Q: What does r²SCAN+D3(BJ)-ATM give for SnSb6Te10 (R-3m)?
A: The formation enthalpy is -0.15 eV atom⁻¹.

Q: What does DFT-r2SCAN give for Ga2Al4Sb3As3 (P3m1)?
A: The formation enthalpy is -0.37 eV atom⁻¹.

Task: estimate the DFT-r2SCAN result for Ni2CuAl5 (Imm2).
Answer: formation enthalpy -0.27 eV atom⁻¹

Task: estimate the PET-OMat-S (machine-learned potential) result for Pt2NiAl3 (P-4m2).
Answer: formation enthalpy -0.67 eV atom⁻¹

Q: What does DFT (LDA) give for VRhAuZn (I-4m2) (remark: doubtful: it includes the strain energy of another functional's geometry)?
A: The formation enthalpy is -0.21 eV atom⁻¹.

Task: estimate the RPA@r²SCAN result for KRuO3 (Pm-3m).
Answer: formation enthalpy -1.21 eV atom⁻¹

Task: estimate the DFT-HSE06 result for ZrCuGa (P63/mmc).
Answer: formation enthalpy -0.48 eV atom⁻¹

Task: estimate the DFT-HSE06 result for LiCa5Zn5Sn (Imm2).
Answer: formation enthalpy -0.24 eV atom⁻¹

Task: estimate the optB88-vdW result for LaNiAl (P-6m2).
Answer: formation enthalpy -0.42 eV atom⁻¹

Task: estimate the DFT-r2SCAN result for gallium phosphate (P6222).
Answer: formation enthalpy -2.31 eV atom⁻¹
In the lab, GaPO4 (trigonal, P3121) shows a formation enthalpy of -1413 kJ/mol.

Task: estimate the HSE06+D3(BJ) result for NbSiSe (P4/nmm) (remark: doubtful: it includes the strain energy of another functional's geometry).
Answer: formation enthalpy -0.80 eV atom⁻¹

Task: estimate the MACE-MPA-0 (machine-learned potential) result for RuSn2 (P4/mmm).
Answer: formation enthalpy -0.12 eV atom⁻¹

Task: estimate the DFT-r2SCAN result for RaCd2P2 (P-3m1).
Answer: formation enthalpy -0.67 eV atom⁻¹

Task: estimate the rVV10 result for Ca2ZnSn2 (C2/m) (remark: doubtful: it includes the strain energy of another functional's geometry).
Answer: formation enthalpy -0.53 eV atom⁻¹

Task: estimate the MS-PBEl result for TiMoCN (R3m).
Answer: formation enthalpy -0.67 eV atom⁻¹

Q: What does DFT-PBEsol give for ordered HgS0.25Se0.25Te0.5 (I-4)?
A: The formation enthalpy is -0.19 eV atom⁻¹.